DFT results

r²SCAN, of the electrons alone, at long wavelengths run on tetragonal ScTaO4 (scandium tantalate) (No. 109) finished: birefringence = 0.079, refractive index = 2.186